Computed values

crystal  case  method  remark  result
the gas-phase reaction [Ga(NH2)3]2 → 2 Ga(NH2)3  -  a collision-limit estimate on ωB97M-V//PBE0-D3(BJ)  not checked against measurements  log10 of an upper bound on the high-pressure rate constant in s⁻¹ (200 °C) 1.2; log10 of an upper bound on the high-pressure rate constant in s⁻¹ (300 °C) 4.3; log10 of an upper bound on the high-pressure rate constant in s⁻¹ (400 °C) 6.5
C<sub>2</sub>H<sub>6</sub> on clean Ge(100)-p(2×2) with buckled dimers  coverage 0.78 per nm², intact  r2SCAN+rVV10  -  net Bader charge on the adsorbate -0.02 e; vacuum level shift on adsorption -0.13 eV
SiO<sub>2</sub>/Si<sub>0.75</sub>Ge<sub>0.25</sub>(001) stack with the Si<sub>0.75</sub>Ge<sub>0.25</sub> coherently strained to silicon  O atom (bonded to 2 Si at 1.63 to 1.64 Å with an angle of 134°; 4.0 Å from the defect's centre; 2.5 Å into the amorphous SiO2 from the interface) at an O vacancy (charge 0; 5.6 Å into the amorphous SiO2 from the interface) in a stack  HSE06 ΔSCF  atoms' shifts narrowly missed their lab check; one small model of the interface; the alloy is an ordered stand-in  core-level O 1s binding-energy shift (relative to the mean line inside the amorphous SiO2 without the defect) -0.06 eV
CH3CH(CH3)CH(CH3)CH3 adsorbed on Ru(10-11)  -  rev-vdW-DF2  this method missed its lab check on binding energies  harmonic free energy of adsorption at 10 Pa (200 °C) 0.38 eV; harmonic free energy of adsorption at 10 Pa (300 °C) 0.62 eV; harmonic free energy of adsorption at 10 Pa (400 °C) 0.86 eV
gas-phase EI fragmentation pathway CoCl<sub>2</sub>(NH<sub>2</sub>) + e⁻ → CoCl(NH<sub>2</sub>) + Cl⁺ + 2e⁻  -  ωB97M-V//ωB97X-D3(BJ)  not checked against measurements  thermochemical threshold energy at 0 K 15.11 eV
amorphous In-Ga-Zn-O (In:Ga:Zn = 1:3:2)  O atom (bonded to 1 In and 2 Ga; 3.63 Å from the defect) at interstitial H (charge -1; as a hydroxyl; nearest metals Ga at 2.3 Å, Zn at 2.5 Å, Ga at 2.8 Å, Zn at 2.8 Å and Ga at 2.9 Å)  r²SCAN  not checked against measurements; a learned potential made the glass; metals trap two of the electrons, and in HSE06 such forms are almost never as stable as charge +1; without the cell's charged background, about 0.2 eV higher per unit of positive charge; with the core hole its sign may differ  initial-state O 1s binding-energy shift (relative to its element's mean in the defect-free film) 0.51 eV; initial-state O 1s binding-energy shift (relative to the same atom without the defect) 0.34 eV
the Al adatom on Al-terminated D022 Al3Nb(103)  ideal cut, lowest-energy termination  PBEsol  the same calculation in r2SCAN missed its lab check on pure metals' adatoms; uses lower magnetic states in which it wasn't relaxed; this ideal face wouldn't be stable in equilibrium  migration barrier (along [010]) 0.84 eV; migration barrier (across [010]) 0.94 eV
fcc Cu(111) / 11 atomic planes of Ta-terminated WC-type TaN(0001) / fcc Cu(111) junction  listed from the bottom up, matched at 4:3:4 surface cells, strained by up to 0.4%, each crystal's close-packed rows turned from the last one's by 30° then 30°, the two leads aligned  RPBE  the same calculation in r2SCAN missed its lab check; an idealized interface  work of adhesion (between the TaN and the upper Cu) 3.15 J/m²
indium gallium oxide (amorphous, 1 In per 2 Ga)  O atom (bonded to 3 Ga; to 1 In and 3 Ga without the defect; 2.65 Å from the defect) at an O vacancy (charge 0; the missing O was bonded to 1 In and 3 Ga; nearest metals In at 1.8 Å, Ga at 1.9 Å, Ga at 2.3 Å, Ga at 2.3 Å and Ga at 3.2 Å)  r²SCAN  such values missed their lab check; a learned potential made the glass  quadrupole coupling C_Q of ¹⁷O 4.41 MHz; field-gradient asymmetry η 0.53
amorphous In-Ga-Zn-O (In:Ga:Zn = 5:1:3)  O atom (bonded to 2 In, 1 Ga and 1 Zn; 3.29 Å from the defect) at an O vacancy (charge 0; the missing O was bonded to 2 In, 1 Ga and 1 Zn; nearest metals Ga at 1.7 Å, Zn at 1.7 Å, In at 2.5 Å, In at 3.0 Å and Ga at 3.5 Å)  HSE06 on r2SCAN geometries  such values missed their lab check; a learned potential made the glass  quadrupole coupling C_Q of ¹⁷O -3.03 MHz
gaseous In(MeCp)Me⁺  cation of: methyl(methylcyclopentadienyl)indium  ωB97M-V//ωB97X-D3(BJ)  -  ground-state spin multiplicity 1
(101) twin boundary of NiSi with the MnP structure  -  r2SCAN + Landauer transport  this method missed its lab check on pure metals' clean boundaries; a lower structure may exist  specific resistance 1.64 fΩ m²; mean electron reflection probability 50.6 %; Landauer conductance per area 0.3084 ×10¹⁵ S/m²
hexagonal lanthana  Sb<sub>i</sub> center, in the lowest form on its migration path  r²SCAN  not checked against measurements  lowest principal value of the elastic dipole (positive if it expands the crystal) (charge -1, Fermi level at the valence band top) 21.2 eV; middle principal value of the elastic dipole (positive if it expands the crystal) (charge -1, Fermi level at the valence band top) 26.2 eV; highest principal value of the elastic dipole (positive if it expands the crystal) (charge -1, Fermi level at the valence band top) 48.2 eV
freestanding ZnO thin film with (10-10) orientation and 6 cation layers derived from the wurtzite structure (P63mc)  2×1 cell, with 5 H2O taken up on each face per 34 Å² cell  r2SCAN on r2SCAN+rVV10 geometries  the same calculation in r2SCAN+rVV10 missed its lab check  surface energy (mean of both faces, relative to the crystal and free H2O at 0 K) -1.09 J/m2; energy change from the bare film (per H2O taken up, negative if favorable) -0.928 eV
amorphous In-Ga-Zn oxide (In:Ga:Zn = 4:2:3)  O atom (bonded to 2 In and 1 Ga at 1.81 to 2.12 Å), defect-free, quenched sample 5  r²SCAN  such values missed their lab check; a learned potential made the glass  quadrupole coupling C_Q of ¹⁷O 4.70 MHz; field-gradient asymmetry η 0.16
unpassivated, adsorbate-free Ge(001) surface, 2×1  reaction Al (second layer) + Ge (top layer) → Al (top layer) + Ge (second layer) (direct exchange between the top two layers; the two bonded atoms swap places directly, with no adatom or vacancy to help), 2.56 nm² cell  transition-state theory on r2SCAN+rVV10  not checked against measurements; its electronic state is in doubt  log10 of the rate constant of crossing the barrier in s⁻¹ (300 °C) 1.6; log10 of the rate constant of crossing the barrier in s⁻¹ (400 °C) 3.4; log10 of the rate constant of crossing the barrier in s⁻¹ (500 °C) 4.8
amorphous InGaZnO4 (cooled at 270 K/ps)  In atom (neighbours O at 2.02, 2.09, 2.11, 2.17 and 2.22 Å; nearest metal Zn at 3.04 Å; 4.54 Å from the defect) at interstitial H (charge 0; as H on metal; nearest metals Zn at 1.7 Å, Zn at 1.9 Å, In at 2.7 Å, Ga at 2.9 Å and Ga at 3.1 Å)  LAK on r2SCAN geometries  a learned potential made the glass; the structure isn't a minimum in HSE06; this form is never the stable one in HSE06  net s spin on the atom (in its PAW sphere) -0.001 electrons; net p spin on the atom (in its PAW sphere) 0.000 electrons; net d spin on the atom (in its PAW sphere) 0.001 electrons
calcium and zirconium co-doped zinc blende GaN, 12.5 at.% Ca and 12.5 at.% Zr on the cation sublattice  stress-free, one quasi-random Ga36Ca6Zr6N48 cell  r2SCAN+rVV10  -  effective coordination number of N 3.7; mean bond length of N 1.986 Å
HfCp(NMe2)3 adsorbed on bare anatase TiO2(101)  coverage 0.52 per nm², intact  RPBE-D3//r2SCAN+rVV10  not checked against measurements; the gap nearly closes, so it's sensitive to the cell and method  adsorption energy (negative if bound) -1.36 eV
indium gallium oxide (amorphous, 1 In per 1 Ga)  Ga atom (bonded to 5 O at 1.85 to 2.34 Å), defect-free, quenched sample 2  r²SCAN  such values missed their lab check; a learned potential made the glass  quadrupole coupling C_Q of ⁷¹Ga 13.5 MHz; field-gradient asymmetry η 0.86
bare alpha-Al<sub>2</sub>O<sub>3</sub> (0001)  surface Al atom (bonded to 3 O, and to I of the adsorbate; 0.4 Å above the adsorbate-free surface's top heavy atom; one of 3 alike) beside intact adsorbed HfI4, coverage 0.73 per nm²  r2SCAN ΔSCF on r2SCAN+rVV10 geometries  its lab check passed, but had no case like this; its calibration, in a metal, may not carry over; at best metastable, as a reacted form is lower  core-level Al 2p3/2 binding energy (from the vacuum level of the adsorbate-free surface, calibrated to one measured line) 78.86 eV
N on O's site in amorphous Ga-Zn oxide (Ga:Zn = 1:5)  at an O site originally bonded to Zn at 1.88 Å, Zn at 1.90 Å, Ga at 1.98 Å, Fermi level at the conduction band minimum, against ½N2 and ½O2  HISS  a learned potential made the glass; not checked against measurements, and a related check on crystals missed; one site in one model; includes a lasting rearrangement of the glass  formation energy (charge +1) 5.60 eV; formation energy (charge -1) 3.81 eV
Al-substituted polar orthorhombic HfO<sub>2</sub> with Al on 6.25% of cation sites and 1.56% of the O sites vacant to compensate it  (111) film at -1% biaxial strain, one quasi-random Hf30Al2O63 cell  r2SCAN+rVV10  not checked against measurements  mean static permittivity (at fixed strain) 23.0; static permittivity normal to the film (at fixed strain) 24.3; mean optical permittivity 4.64; static permittivity along the long axis a (at fixed strain) 18.6; static permittivity along b (at fixed strain) 22.7; static permittivity along the polar axis c (at fixed strain) 27.7
amorphous In-Ga-Zn-O (In:Ga:Zn = 1:1:4)  O atom (neighbours Zn at 1.91 Å (which has 4 O), Zn at 1.96 Å (4 O), In at 2.05 Å (3 O); 3.22 Å from the defect) at an O vacancy (charge +1; the missing O was bonded to 1 In and 2 Zn; nearest metals Zn at 1.8 Å, In at 1.9 Å, Zn at 1.9 Å, Zn at 2.9 Å and In at 3.0 Å)  r²SCAN  not checked against measurements; a learned potential made the glass; this form is never the stable one in HSE06  isotropic ¹⁷O hyperfine coupling -23.6 MHz; principal ¹⁷O hyperfine value (smallest in size) -6.4 MHz; principal ¹⁷O hyperfine value (middle in size) -7.0 MHz; principal ¹⁷O hyperfine value (largest in size) -57.4 MHz
polar orthorhombic Hf<sub>0.5</sub>Zr<sub>0.5</sub>O<sub>2</sub> (space group 29) with a cation-site Ce fraction of 6.25%  (001) film at +1% biaxial strain, one quasi-random Hf15Zr15Ce2O64 cell  r²SCAN  not checked against measurements  mean static permittivity (at fixed strain) 26.2; static permittivity normal to the film (at fixed strain) 27.3; mean optical permittivity 5.01; static permittivity along the long axis a (at fixed strain) 22.2; static permittivity along b (at fixed strain) 29.0; static permittivity along the polar axis c (at fixed strain) 27.3
gas-phase dissociative ionization e⁻ + GaMe2(NMe3) → GaMe2 + NMe3⁺ + 2 e⁻  -  B2GP-PLYP-D3(BJ)//ωB97X-D3(BJ)  not checked against measurements  thermochemical threshold energy at 0 K 8.50 eV
Ag_4 on unpassivated Si(100) p(2×2) (buckled-dimer reconstruction)  lowest form found, unreacted with the surface  HSE06+D3(BJ)//r2SCAN+rVV10  the same calculation in r2SCAN+rVV10 missed its lab check; the program warned about an electronic state  binding energy per atom against free atoms (positive if bound) 2.68 eV; energy to split into adsorbed clusters of 2 and 2 atoms 0.24 eV
the reaction HI* → H* + I* on W(110)  -  rev-vdW-DF2  not checked against measurements  reaction energy (each species adsorbed separately) -2.40 eV
the gas-phase ion-pair formation e⁻ + RuCl3 → RuCl2⁺ + Cl⁻ + e⁻  -  PBE0-D3(BJ)//ωB97X-D3(BJ)  not checked against measurements  thermochemical threshold energy at 0 K 8.57 eV
adsorbed TaCl<sub>5</sub> on CH<sub>3</sub>-terminated amorphous SiO<sub>2</sub>, with 4.1 CH<sub>3</sub> per nm² bonded to surface Si  coverage 0.69 per nm², intact  ωB97M-V//r2SCAN+rVV10  not checked against measurements; one small patch, and a learned potential made the glass  adsorption energy (negative if bound) -0.67 eV
electron-impact cracking of BF<sub>3</sub>(NH<sub>3</sub>) gas to BF<sub>3</sub>⁺ + NH<sub>3</sub> + 2e⁻  -  CCSD(T)//ωB97X-D3(BJ)  not checked against measurements  thermochemical threshold energy at 0 K 16.45 eV
clean m-ZrO<sub>2</sub>(-111)  N atom (in H6NSi2; bonded to 2 Si, and to Zr of the surface) of reacted trisilylamine (split into SiH3 (on O) and H6NSi2 (on Zr)), coverage 0.75 per nm²  r2SCAN on r2SCAN+rVV10 geometries  other products may be lower  Bader charge of N (ground state) -2.15 e; Bader charge of N (with the core hole, counting its charge) -1.64 e; adsorbate's gain of Bader electrons with the core hole (which overstates the charge transfer) 0.26